Relaxed structures from a DFT study of antisite disorder in Cu2Al3 (P-3m1); long-range order parameter 0.75, where 1 is ordered and 0 random

They can include metastable forms, forms that only their symmetry keeps from distorting, and reference structures, such as a clean host or a free molecule. Many lattices were held, and may come from another functional. Learned potentials proposed many of the starting structures, and made any amorphous part.

A periodic cell (120 Al and 80 Cu atoms), relaxed in PBEsol with the lattice free:
200
Lattice="-6.211 10.7813 5.0272 12.2901 7.0704 0.0878 -2.153 3.5321 -15.0517" pbc="T T T"
Al 4.033 7.141 -14.923
Al -1.559 3.968 -14.49
Cu 8.314 11.709 -14.18
Cu 1.873 8.202 -14.125
Cu 6.033 8.351 -14.104
Al 2.067 5.707 -13.15
Al 3.922 9.492 -13.168
Cu 6.069 12.982 -13.196
Al -2.328 6.121 -13.087
Al -0.03 9.543 -13.087
Al 8.082 9.472 -13.048
Cu 3.977 7.081 -12.203
Al -0.156 4.815 -11.943
Al 4.148 11.854 -11.752
Al 6.073 15.171 -11.804
Al -2.137 8.468 -11.672
Al 7.957 11.887 -11.705
Al -0.279 11.95 -11.677
Al 6.084 8.384 -11.646
Al 1.768 15.184 -11.647
Al 1.892 8.347 -11.534
Cu -4.258 9.508 -10.761
Cu -2.095 6.008 -10.706
Cu 2.012 5.96 -10.72
Cu 4.006 9.492 -10.722
Cu -0.098 9.576 -10.673
Cu 1.959 12.746 -10.692
Cu -2.282 13.175 -10.73
Al 3.934 16.519 -10.739
Cu 8.097 9.526 -10.624
Cu 6.043 13 -10.616
Cu -0.176 16.592 -10.615
Al -2.126 3.599 -10.004
Al -4.208 7.154 -9.971
Cu -2.179 10.725 -9.986
Al -6.201 10.774 -10.006
Cu -0.016 14.138 -10.027
Al -4.425 14.339 -10.03
Al 3.912 14.13 -9.879
Al 1.824 17.894 -9.894
Al 0.04 7.217 -9.845
Al 5.982 10.62 -9.755
Al 3.784 7.335 -9.505
Al 2.007 10.294 -9.493
Cu -0.056 4.755 -9.342
Cu 6.082 8.23 -9.187
Cu -2.147 8.296 -9.207
Cu -0.018 11.79 -9.196
Cu 3.923 11.844 -9.213
Cu -4.164 11.968 -9.2
Al -2.034 15.302 -9.213
Cu 5.978 15.452 -9.199
Al 3.996 19.185 -9.171
Cu 8.062 11.833 -9.149
Cu 1.936 15.54 -9.126
Al -2.178 5.948 -8.252
Al -4.129 9.561 -8.256
Al 1.928 5.873 -8.224
Al -0.245 9.518 -8.186
Cu 4.041 9.52 -8.16
Al -2.037 12.893 -8.181
Al -6.089 13.142 -8.154
Al 1.835 13.156 -8.213
Al 8.101 9.457 -8.132
Al 5.972 13.064 -8.146
Al -0.09 16.682 -8.066
Al 3.987 16.678 -8.086
Al 2.011 8.418 -7.03
Al -0.143 4.818 -6.852
Al 5.889 8.366 -6.825
Al 3.857 11.769 -6.792
Al 4.003 4.722 -6.72
Al -2.177 8.312 -6.735
Al 10.11 8.266 -6.695
Al -0.066 11.813 -6.688
Al -4.157 11.869 -6.733
Al 8.053 11.882 -6.696
Cu -2.139 15.32 -6.748
Al 1.894 15.492 -6.654
Al 6.059 15.468 -6.703
Al 3.978 19.097 -6.592
Al 0.035 2.386 -5.771
Cu -2.154 5.955 -5.808
Cu 1.868 5.967 -5.808
Cu -0.094 9.467 -5.756
Cu 6.071 6.016 -5.718
Cu -4.186 9.536 -5.75
Cu 8.001 9.467 -5.661
Cu -2.139 12.983 -5.705
Cu 1.894 13.081 -5.734
Cu 5.971 13.116 -5.732
Cu -6.246 13.181 -5.737
Cu 3.962 16.682 -5.678
Cu 3.934 9.497 -5.615
Cu -0.285 16.8 -5.643
Al -4.144 14.349 -5.188
Al 3.944 7.074 -5.109
Al 5.976 10.784 -5.098
Al -0.201 14.379 -5.075
Al -6.26 10.762 -5.013
Al 3.945 14.291 -4.989
Al 2.107 3.626 -4.852
Al 8.249 7.064 -4.937
Al 10.106 10.644 -4.939
Al 8.039 14.199 -4.897
Al 1.899 17.861 -4.913
Al -0.114 7.204 -4.844
Al -2.091 10.675 -4.77
Al 1.82 10.692 -4.801
Cu -0.088 4.799 -4.31
Cu -2.237 8.308 -4.252
Cu 2.008 8.309 -4.295
Cu -4.198 11.945 -4.271
Cu 3.912 11.89 -4.291
Cu 10.418 8.199 -4.159
Al 6.094 8.345 -4.184
Cu -0.154 12.06 -4.177
Cu -2.209 15.588 -4.186
Cu 4.117 4.786 -4.097
Cu 8.048 11.786 -4.149
Cu 6.022 15.422 -4.144
Cu 1.908 15.473 -4.142
Cu 3.973 19.061 -4.086
Al -2.209 5.979 -3.306
Al 2.031 5.956 -3.258
Cu -0.074 9.529 -3.254
Al -6.155 13.133 -3.277
Al -4.289 9.658 -3.192
Al 5.868 12.953 -3.154
Al 1.927 13.083 -3.217
Al -2.32 13.161 -3.163
Al 4.012 16.648 -3.173
Al -0.141 16.666 -3.162
Al -0.113 2.6 -3.127
Al 6.197 5.882 -3.138
Al 8.396 9.391 -3.09
Al 3.954 9.652 -3.076
Al -2.054 8.622 -1.864
Al -0.123 4.844 -1.805
Al 1.833 8.319 -1.807
Al -0.352 11.686 -1.789
Cu 3.856 11.858 -1.771
Al 4.252 4.688 -1.68
Al 7.97 11.834 -1.732
Cu -4.226 11.907 -1.733
Al 6.01 15.307 -1.685
Al 1.909 15.582 -1.71
Al 6.145 8.356 -1.634
Cu 10.273 8.475 -1.644
Al -2.156 6.034 -0.768
Cu -4.098 9.481 -0.791
Cu 4.012 16.638 -0.751
Cu 0.066 2.521 -0.678
Al 2.03 5.714 -0.667
Cu 6.266 5.991 -0.673
Cu -0.103 9.464 -0.694
Cu 8.18 9.511 -0.678
Cu 5.962 12.967 -0.698
Cu -2.169 13.126 -0.723
Al 2.004 13.137 -0.676
Cu 4.068 9.472 -0.633
Al -6.124 10.654 -0.299
Al 1.943 10.589 -0.158
Al -0.176 14.366 0.034
Al 4.124 7.076 0.062
Cu -2.141 10.778 0.116
Al 8.014 14.281 0.133
Al 6.227 10.615 0.229
Al 10.223 10.554 0.191
Cu 4.012 14.296 0.168
Al 0.006 7.17 0.256
Al 8.251 7.238 0.333
Al 2.094 3.148 0.574
Cu -2.092 8.296 0.715
Cu 0.044 11.967 0.735
Cu 0.093 4.774 0.849
Cu 2.076 8.306 0.844
Al 4.027 11.891 0.753
Cu 8.284 11.904 0.792
Cu 6.062 15.486 0.809
Cu 6.111 8.274 0.862
Cu -4.272 12.029 0.862
Cu 1.906 15.44 0.851
Al -3.934 9.637 1.693
Al 3.95 16.512 1.748
Al -0.107 9.607 1.788
Al 6.188 13.031 1.776
Al -2.069 13.059 1.78
Al -2.055 5.977 1.876
Al 4.09 9.364 1.915
Al 2.031 13.191 1.98
Al -6.208 10.847 2.541
Al -0.009 11.926 3.226
Al 6.21 15.308 3.195
Al -2.058 8.355 3.298
Al -4.053 12.168 3.394
Al 2.048 15.543 3.412
Cu -4.283 9.64 4.145
Cu -1.994 13.172 4.331
Al 4.257 16.903 4.328

A periodic cell (120 Al and 80 Cu atoms), relaxed in PBEsol with the lattice free:
200
Lattice="4.6465 -7.2931 10.2374 -12.355 -6.6872 -0.2179 6.3111 -10.5699 -9.707" pbc="T T T"
Al -4.017 -15.982 -9.279
Cu 2.201 -12.879 -9.138
Cu -1.986 -15.265 -8.023
Al 4.376 -11.84 -7.98
Al 0.085 -13.93 -7.928
Al -4.138 -16.051 -6.735
Al -2.091 -12.764 -6.742
Al 2.004 -12.484 -6.748
Al 0.056 -16.355 -6.582
Al 4.081 -9.391 -6.614
Al 6.222 -13.07 -6.291
Cu -6.239 -14.879 -5.832
Cu -0.095 -11.627 -5.766
Cu -4.14 -11.515 -5.737
Cu 2.063 -8.177 -5.673
Al -3.825 -18.494 -5.575
Cu -2.058 -15.15 -5.566
Al 2.627 -15.018 -5.487
Cu 4.093 -11.762 -5.528
Al 0.188 -13.973 -5.041
Al -4.082 -13.853 -5.024
Al 6.228 -10.61 -4.981
Al 2.067 -10.513 -4.862
Al -2.016 -10.432 -4.942
Al 4.155 -7.029 -4.803
Al -1.523 -17.502 -4.619
Cu 4.702 -14.042 -4.422
Cu -1.88 -12.83 -4.195
Cu -6.062 -12.64 -4.201
Cu -3.984 -9.184 -4.186
Al -3.808 -16.341 -4.069
Cu 4.266 -9.459 -4.076
Cu 0.085 -9.284 -4.142
Cu 2.15 -5.816 -4.067
Cu 4.645 -16.477 -4.014
Cu 0.633 -16.236 -4.04
Al 2.513 -12.958 -3.96
Cu -1.403 -19.873 -3.918
Cu 6.861 -12.926 -3.791
Al -8.058 -11.32 -3.321
Al -6.046 -8.019 -3.346
Al -5.996 -15.001 -3.239
Al 0.217 -11.709 -3.193
Al -3.983 -11.561 -3.223
Al -1.572 -15.116 -3.105
Al 2.193 -8.247 -3.134
Al -1.92 -8.116 -3.123
Al 0.618 -18.597 -3.002
Al -3.383 -18.734 -2.881
Al 4.738 -11.836 -2.931
Al 0.307 -4.453 -2.909
Al 2.768 -15.44 -2.794
Al 6.518 -15.34 -2.8
Al -8.13 -8.869 -1.886
Al -1.941 -12.728 -1.725
Al -6.118 -12.596 -1.742
Al 4.238 -9.426 -1.65
Al 0.105 -9.341 -1.654
Al -4.073 -9.2 -1.74
Al 0.372 -16.24 -1.581
Al 2.221 -5.955 -1.638
Al -1.901 -5.762 -1.592
Al 2.241 -20.236 -1.548
Al -1.355 -19.925 -1.458
Al -3.847 -16.234 -1.523
Al 8.683 -16.489 -1.373
Cu 4.598 -16.367 -1.423
Al 2.403 -12.955 -1.418
Al 6.701 -12.981 -1.343
Cu -8.237 -11.281 -0.889
Al -10.349 -9.902 -0.935
Cu -10.213 -7.518 -0.922
Cu -4.199 -4.375 -0.941
Cu -6.088 -7.961 -0.818
Cu -1.755 -15.074 -0.683
Cu -6.09 -14.996 -0.745
Cu 0.167 -11.71 -0.746
Cu -4.011 -11.538 -0.749
Cu 2.225 -8.263 -0.678
Cu -1.961 -8.131 -0.675
Cu -1.515 -22.288 -0.516
Cu -3.593 -18.635 -0.477
Cu 0.618 -18.581 -0.493
Cu 4.474 -11.707 -0.436
Cu 0.202 -4.744 -0.415
Cu 2.475 -15.365 -0.337
Cu 6.68 -15.413 -0.341
Al 3.125 -17.971 -0.098
Al -4.005 -6.856 -0.083
Al 6.133 -17.93 -0.048
Al -3.812 -13.967 0.028
Al -8.061 -13.621 0.021
Al -1.936 -3.517 0.033
Cu 0.497 -20.996 0.143
Al -1.51 -17.459 0.128
Al 2.266 -10.629 0.079
Al -1.824 -10.491 0.092
Al -6.086 -10.416 0.08
Al 0.243 -7.085 0.136
Al -8.067 -6.784 0.144
Al -5.644 -17.406 0.167
Al 0.431 -14.061 0.195
Al 4.602 -14.146 0.151
Al 8.783 -14.347 0.436
Cu -8.179 -9.214 0.64
Cu -5.986 -5.636 0.667
Cu -1.634 -12.899 0.831
Cu -5.789 -12.83 0.787
Cu -3.909 -9.294 0.772
Cu -1.822 -5.935 0.808
Cu 0.158 -2.537 0.949
Cu -1.563 -19.83 1.021
Cu -3.495 -16.33 0.999
Al 4.515 -9.479 0.997
Cu 0.317 -9.393 0.962
Al 2.342 -5.239 0.958
Cu 2.669 -20.16 1.05
Cu 8.783 -16.785 1.147
Al 0.87 -16.625 1.059
Cu 4.642 -16.397 1.099
Cu 2.58 -12.947 1.072
Cu 6.742 -13.119 1.177
Al -10.186 -8.101 1.589
Al -3.811 -4.712 1.649
Al -3.716 -11.692 1.795
Cu -7.782 -11.506 1.758
Al -6.096 -8.211 1.76
Cu 4.672 -18.808 1.859
Al -1.413 -15.25 1.912
Al -5.556 -15.136 1.873
Al 0.396 -11.747 1.857
Al -1.78 -8.165 1.892
Al 2.343 -8.148 1.872
Al -1.581 -22.134 1.986
Al 0.581 -19.1 2.027
Al -3.576 -18.657 1.996
Al 6.739 -15.493 2.13
Al 4.683 -11.982 2.126
Al -0.021 -4.886 2.111
Al 2.788 -15.199 2.179
Al -5.892 -12.642 3.193
Al -3.886 -9.305 3.232
Cu -8.172 -9.143 3.196
Cu -1.996 -5.934 3.248
Al -1.718 -12.843 3.306
Al -3.567 -16.286 3.436
Al 2.506 -5.801 3.417
Al -1.61 -19.748 3.523
Al 4.636 -16.697 3.496
Al 2.398 -12.866 3.484
Al 0.258 -9.372 3.461
Al 0.485 -16.522 3.577
Al 6.692 -13.091 3.627
Al 4.572 -9.518 3.566
Cu -5.92 -8.114 4.182
Cu -5.692 -15.047 4.324
Cu 0.284 -11.738 4.282
Cu -3.714 -11.614 4.262
Cu -7.796 -11.461 4.258
Cu 2.407 -8.174 4.276
Cu -3.671 -18.611 4.438
Cu -1.562 -15.166 4.379
Cu -1.777 -8.242 4.361
Cu 0.366 -4.845 4.483
Cu 2.603 -15.32 4.59
Cu 4.486 -11.833 4.603
Al -3.783 -6.996 4.846
Al -7.833 -13.892 4.89
Al -9.851 -10.357 5.031
Al 2.255 -10.473 5.072
Cu -1.515 -17.534 5.221
Al 4.739 -14.249 5.201
Al 0.553 -14.096 5.153
Al -3.629 -13.93 5.212
Al -5.686 -10.468 5.19
Al 6.654 -10.731 5.326
Al 0.305 -7.37 5.397
Al -1.508 -10.453 5.473
Cu -5.768 -12.857 5.685
Cu -1.498 -12.942 5.83
Cu -3.65 -9.313 5.764
Cu -3.589 -16.3 5.914
Cu 2.373 -6.013 5.884
Al 2.763 -12.877 6.127
Cu 4.537 -9.635 6.07
Al -7.821 -11.688 6.73
Cu -3.539 -11.734 6.765
Al 2.66 -8.243 6.822
Al -5.808 -15.179 6.911
Al 0.447 -11.897 6.871
Al -2.014 -7.965 7.08
Cu 2.471 -10.648 7.645
Al 0.263 -9.287 7.554
Al -5.544 -12.542 8.067
Al -1.668 -12.891 8.318
Cu 4.508 -9.475 8.615
Al -1.588 -10.02 9.328
Al 2.192 -8.426 9.321
Cu -3.546 -11.73 9.416
Al 4.517 -7.454 10.158

A periodic cell (120 Al and 80 Cu atoms), relaxed in PBEsol with the lattice free:
200
Lattice="4.6673 -7.3146 10.2346 -12.394 -6.6882 -0.2119 6.3307 -10.5631 -9.6734" pbc="T T T"
Al -4.014 -15.981 -9.236
Cu 2.232 -12.872 -9.11
Cu -1.976 -15.268 -7.969
Al 0.102 -13.928 -7.859
Al 4.453 -11.861 -7.939
Al -4.153 -16.022 -6.685
Al -2.099 -12.788 -6.685
Al 2.053 -12.522 -6.705
Al 4.134 -9.393 -6.59
Al 0.023 -16.361 -6.538
Al 6.273 -13.113 -6.275
Cu -6.26 -14.86 -5.784
Cu -0.076 -11.627 -5.74
Cu -4.149 -11.509 -5.696
Cu 2.086 -8.183 -5.648
Al -3.826 -18.474 -5.545
Cu -2.079 -15.149 -5.51
Cu 4.147 -11.766 -5.496
Al 2.624 -15.051 -5.437
Al 0.186 -13.981 -5.002
Al -4.098 -13.843 -4.951
Al 6.27 -10.594 -4.922
Al 2.094 -10.52 -4.857
Al -2.02 -10.432 -4.948
Al 4.168 -7.018 -4.777
Al -1.504 -17.505 -4.564
Cu 4.729 -14.062 -4.381
Cu -1.879 -12.829 -4.156
Cu -6.093 -12.647 -4.161
Cu -4.001 -9.203 -4.169
Cu 4.267 -9.445 -4.07
Cu 0.095 -9.328 -4.126
Cu 4.696 -16.502 -3.958
Al -3.785 -16.333 -4.016
Cu 0.684 -16.243 -4.005
Cu 2.178 -5.835 -3.997
Cu -1.395 -19.885 -3.883
Al 2.54 -12.965 -3.947
Cu 6.89 -12.925 -3.782
Al -8.098 -11.306 -3.283
Al -6.066 -8.025 -3.337
Al -6.013 -15.017 -3.196
Al 0.23 -11.738 -3.162
Al -4.016 -11.571 -3.191
Al -1.525 -15.118 -3.064
Al -1.928 -8.178 -3.104
Al 2.175 -8.232 -3.109
Al 0.639 -18.611 -2.956
Al 0.204 -4.579 -2.974
Al -3.39 -18.754 -2.856
Al 4.756 -11.81 -2.922
Al 2.828 -15.423 -2.753
Al 6.561 -15.324 -2.769
Al -8.143 -8.809 -1.866
Al -1.973 -12.736 -1.692
Al -6.215 -12.606 -1.705
Al -4.099 -9.206 -1.718
Al 0.096 -9.36 -1.641
Al 4.216 -9.393 -1.648
Al -1.959 -5.789 -1.602
Al 2.265 -20.244 -1.496
Al -3.908 -16.247 -1.486
Al 0.411 -16.247 -1.549
Al 2.215 -5.97 -1.502
Al -1.351 -19.934 -1.423
Al 8.713 -16.488 -1.363
Cu 4.632 -16.383 -1.385
Al 2.386 -12.943 -1.412
Al 6.709 -12.946 -1.321
Al 1.956 -3.272 -1.306
Cu -8.311 -11.228 -0.862
Cu -10.24 -7.571 -0.925
Cu -4.231 -4.386 -0.923
Cu -6.098 -7.952 -0.794
Cu -1.778 -15.089 -0.658
Cu -6.182 -14.968 -0.705
Cu 0.146 -11.717 -0.712
Cu -4.06 -11.55 -0.734
Cu -1.958 -8.14 -0.652
Cu 2.204 -8.275 -0.647
Cu -1.513 -22.309 -0.483
Cu -3.603 -18.643 -0.452
Cu 4.468 -11.691 -0.45
Cu 0.639 -18.591 -0.449
Cu 0.204 -4.736 -0.444
Cu 2.504 -15.355 -0.301
Cu 6.72 -15.407 -0.315
Al -0.085 -0.189 -0.07
Al 3.158 -17.983 -0.043
Al 6.153 -17.946 -0.027
Al -3.847 -13.973 0.026
Al -4.008 -6.873 -0.049
Al -1.914 -3.515 0.032
Al -1.505 -17.469 0.131
Al 4.644 -14.141 0.146
Al 2.264 -10.638 0.102
Al -1.859 -10.517 0.095
Al -6.1 -10.424 0.082
Cu 0.503 -21.009 0.186
Al -5.663 -17.435 0.239
Al 0.431 -14.072 0.208
Al 0.272 -7.071 0.178
Al -8.081 -6.775 0.174
Al -3.552 -21.049 0.251
Al 4.134 -6.819 0.4
Cu -8.129 -9.177 0.676
Cu -5.983 -5.639 0.689
Cu -5.842 -12.847 0.788
Cu -3.909 -9.31 0.793
Cu -1.817 -5.94 0.813
Cu -1.64 -12.931 0.856
Cu 0.276 -9.425 0.944
Cu 0.296 -2.604 0.909
Cu -3.496 -16.345 1.008
Al 4.534 -9.472 0.973
Cu 2.695 -20.187 1.106
Cu -1.542 -19.831 1.057
Al 0.888 -16.627 1.088
Cu 4.695 -16.398 1.127
Cu 2.619 -12.958 1.066
Cu 8.888 -16.81 1.177
Cu 6.808 -13.166 1.208
Al 2.378 -4.188 1.192
Al -10.174 -8.042 1.586
Al -3.797 -4.709 1.66
Al -3.735 -11.717 1.801
Cu -7.785 -11.514 1.77
Al -6.059 -8.216 1.784
Cu 4.727 -18.829 1.894
Al -1.418 -15.275 1.927
Al -5.583 -15.141 1.87
Al 0.392 -11.773 1.867
Al 2.324 -8.29 1.885
Al -1.788 -8.171 1.906
Al -1.546 -22.134 2.022
Al -3.566 -18.676 2.024
Al 0.612 -19.109 2.069
Al 4.734 -12.002 2.116
Al 0.038 -5.019 2.105
Al 6.818 -15.536 2.153
Al 2.829 -15.207 2.201
Al -5.907 -12.658 3.198
Cu -8.181 -9.142 3.215
Al 2.54 -5.883 3.245
Al -1.732 -12.868 3.321
Al -3.876 -9.327 3.254
Cu -1.996 -5.936 3.266
Al -3.615 -16.298 3.437
Al 4.673 -16.705 3.523
Al 2.405 -12.864 3.458
Al 4.559 -9.552 3.549
Al 0.244 -9.405 3.467
Al -1.604 -19.752 3.562
Al 0.465 -16.548 3.597
Al 6.718 -13.12 3.662
Cu -5.914 -8.116 4.203
Cu -5.738 -15.08 4.323
Cu 0.281 -11.766 4.295
Cu -3.728 -11.639 4.278
Cu -7.825 -11.492 4.257
Cu 2.406 -8.207 4.284
Cu -1.611 -15.195 4.386
Cu -1.759 -8.261 4.378
Cu -3.694 -18.614 4.468
Cu 0.389 -4.869 4.482
Cu 2.602 -15.306 4.613
Cu 4.488 -11.865 4.603
Al -3.762 -7.022 4.886
Al -9.878 -10.369 4.963
Al 0.503 -14.139 5.102
Al 2.25 -10.507 5.09
Al 4.529 -7.228 5.092
Cu -1.52 -17.563 5.248
Al -3.665 -13.953 5.236
Al -5.705 -10.475 5.183
Al 4.785 -14.282 5.279
Al 6.661 -10.764 5.381
Al 0.323 -7.389 5.403
Al -1.511 -10.484 5.47
Cu -5.802 -12.862 5.679
Cu -1.525 -12.971 5.844
Cu -3.643 -9.344 5.786
Cu 2.401 -6.023 5.813
Cu -3.597 -16.317 5.916
Al 2.708 -12.979 6.088
Cu 4.529 -9.673 6.055
Al -7.852 -11.698 6.724
Cu -3.573 -11.761 6.778
Al 2.663 -8.265 6.828
Al -5.872 -15.129 6.883
Al 0.435 -11.962 6.889
Al -1.968 -8.016 7.103
Cu 2.463 -10.709 7.635
Al 0.285 -9.356 7.613
Al -5.59 -12.564 8.07
Al -1.702 -12.914 8.335
Cu 4.441 -9.481 8.587
Al 2.212 -8.407 9.34
Cu -3.587 -11.762 9.424
Al -1.597 -10.069 9.363

A periodic cell (120 Al and 80 Cu atoms), relaxed in PBEsol with the lattice free:
200
Lattice="4.0484 -7.1401 10.0718 10.3919 -3.4173 -10.0746 10.3807 10.6476 4.8849" pbc="T T T"
Al 8.687 -2.038 -7.012
Al 12.261 -2.187 -6.898
Al 14.443 1.445 -6.918
Cu 16.678 2.583 -5.859
Cu 12.458 -4.575 -5.839
Cu 14.518 -1.009 -5.787
Cu 10.423 -0.947 -5.777
Cu 10.398 -3.335 -5.272
Al 14.468 -3.364 -5.108
Al 16.575 0.155 -5.133
Al 12.462 0.125 -5.045
Al 14.475 3.649 -5.021
Cu 8.315 -0.003 -4.821
Cu 12.429 -2.24 -4.378
Cu 10.383 1.281 -4.437
Al 16.68 4.915 -4.428
Al 10.362 -5.622 -4.334
Cu 8.229 -2.418 -4.299
Cu 14.51 1.258 -4.303
Al 18.768 6.141 -3.468
Al 12.412 2.409 -3.362
Al 10.373 -1.304 -3.308
Al 16.436 2.496 -3.251
Al 12.55 -4.433 -3.21
Al 14.377 -1.162 -3.228
Al 6.207 -1.121 -3.225
Al 10.358 1.197 -2.003
Al 12.631 4.788 -1.99
Al 20.826 5.025 -2.032
Cu 12.438 -2.253 -1.853
Al 14.504 -5.863 -1.827
Al 10.449 -5.824 -1.845
Al 8.22 -2.318 -1.803
Al 16.63 -2.138 -1.807
Al 6.269 1.197 -1.821
Al 14.568 1.251 -1.814
Al 18.585 1.312 -1.76
Al 16.503 4.906 -1.816
Cu 8.322 2.295 -0.894
Cu 12.416 2.393 -0.92
Al 18.696 6.204 -0.932
Cu 14.614 -8.148 -0.83
Cu 16.545 -4.649 -0.795
Cu 6.16 -1.185 -0.813
Cu 14.616 -1.056 -0.793
Cu 18.69 -1.085 -0.824
Cu 2.171 -1.044 -0.761
Cu 10.246 -1.019 -0.8
Cu 16.537 2.533 -0.801
Cu 14.503 5.918 -0.822
Cu 8.294 -4.714 -0.69
Cu 12.448 -4.721 -0.719
Cu 20.729 2.637 -0.693
Al 10.443 -3.391 -0.462
Al 12.486 -0.055 -0.435
Al 14.492 -3.397 -0.256
Cu 16.637 0.166 -0.107
Al 10.348 3.498 -0.132
Al 12.525 7.165 -0.067
Al 14.425 3.543 -0.024
Al 6.36 3.627 -0.013
Al 18.55 3.699 -0.046
Al 6.183 -3.525 0.064
Al 18.509 -3.449 0.142
Al 8.107 -0.103 0.147
Al 12.605 -7.07 0.192
Al 16.478 7.022 0.193
Al 4.235 -0.096 0.281
Al 16.429 -6.889 0.5
Cu 12.427 -2.324 0.625
Cu 12.312 4.794 0.62
Al 10.338 -5.81 0.736
Cu 14.431 -5.632 0.681
Cu 4.013 -2.484 0.72
Cu 8.39 -2.485 0.708
Cu 16.491 -2.183 0.672
Al 10.367 1.043 0.674
Cu 14.452 1.144 0.691
Cu 2.185 1.208 0.691
Cu 6.174 1.292 0.715
Cu 18.681 1.338 0.655
Cu 8.42 4.808 0.715
Cu 14.507 8.338 0.672
Cu 16.424 4.656 0.812
Cu 14.519 -8.145 1.678
Cu 16.566 -4.578 1.716
Cu 6.219 -1.251 1.7
Al 2.05 -1.174 1.72
Al 14.374 -1.221 1.736
Al 18.443 -0.865 1.718
Al 16.615 2.238 1.724
Al 12.453 2.329 1.665
Al 8.274 2.357 1.688
Al 14.391 5.901 1.712
Al 8.147 -4.78 1.824
Al 12.505 -4.461 1.845
Al 10.496 -1.444 1.811
Al 20.608 2.33 1.796
Al 18.503 5.88 1.766
Al 4.137 2.385 1.89
Al 10.332 6.119 1.939
Al 20.48 -2.272 3.027
Al 14.582 -5.931 3.085
Al 8.292 -2.373 3.125
Al 16.579 -2.399 3.1
Al 14.496 1.172 3.143
Al 22.889 1.411 3.112
Al 8.249 4.65 3.125
Al 12.366 4.664 3.085
Al 14.562 8.303 3.111
Cu 10.41 8.544 3.103
Al 4.048 -2.35 3.154
Cu 12.45 -2.315 3.227
Al 10.29 1.097 3.233
Al 6.194 1.178 3.158
Cu 18.623 1.3 3.165
Al 16.451 4.739 3.214
Al 10.366 -5.904 3.266
Al 6.197 -1.231 4.146
Cu 22.686 -0.949 4.142
Cu 8.193 2.331 4.14
Cu 12.407 2.326 4.125
Al 8.447 7.235 4.064
Cu 12.405 -4.861 4.225
Cu 4.147 -4.656 4.246
Cu 8.262 -4.735 4.239
Cu 16.497 -4.658 4.219
Cu 10.267 -1.188 4.244
Cu 18.62 -1.173 4.206
Cu 14.566 -1.134 4.176
Cu 16.489 2.365 4.166
Cu 20.865 2.641 4.185
Cu 14.381 5.926 4.174
Al 10.485 -8.384 4.259
Cu 10.353 5.768 4.433
Al 20.591 0.241 4.456
Al 12.303 7.237 4.471
Al 14.355 -3.51 4.728
Al 18.59 3.48 4.653
Al 12.419 -0.079 4.809
Al 10.376 -3.556 4.86
Al 16.619 0.01 4.933
Al 10.291 3.396 4.851
Al 14.486 3.52 4.929
Al 8.225 -7.127 4.972
Al 6.193 -3.654 5.133
Al 2.118 -3.533 5.069
Al 8.293 0.043 5.113
Cu 16.419 -2.369 5.638
Cu 22.707 1.228 5.555
Cu 10.316 8.256 5.612
Cu 8.217 -2.362 5.694
Cu 14.48 1.156 5.663
Cu 18.632 1.179 5.68
Cu 16.576 4.686 5.715
Cu 6.171 -5.992 5.807
Cu 10.256 -5.941 5.774
Cu 12.345 -2.39 5.757
Cu 4.171 -2.332 5.752
Cu 10.388 1.129 5.788
Cu 6.182 1.194 5.768
Al 12.368 4.805 5.75
Al 8.279 4.988 5.767
Al 20.669 2.262 6.627
Al 12.346 -4.797 6.683
Al 8.258 -4.731 6.748
Al 10.312 -1.22 6.748
Al 14.42 -1.209 6.667
Cu 18.56 -1.232 6.711
Al 12.393 2.282 6.721
Al 16.646 2.349 6.685
Al 8.277 2.399 6.748
Al 14.586 5.913 6.708
Al 4.115 -4.804 6.759
Al 6.11 -1.112 6.84
Al 10.371 6.041 6.953
Al 18.621 1.002 8.127
Al 14.533 1.313 8.079
Al 6.124 -5.939 8.228
Al 12.299 -2.451 8.198
Al 8.187 -2.261 8.181
Al 10.31 1.174 8.231
Al 16.502 4.671 8.198
Al 12.481 4.703 8.307
Cu 10.212 -1.188 9.198
Al 14.416 -1.145 9.249
Cu 12.441 2.331 9.215
Cu 16.545 2.345 9.187
Al 8.161 -4.703 9.334
Cu 14.464 3.634 9.806
Al 10.338 3.56 9.929
Al 12.205 0.005 10.036
Al 4.086 -7.095 10.085
Cu 8.265 -2.472 10.731
Cu 10.18 1.19 10.729
Al 14.375 1.351 10.732
Cu 12.362 4.759 10.769
Al 10.267 -1.237 11.768
Al 12.199 2.439 11.791
Al 16.556 2.371 11.77
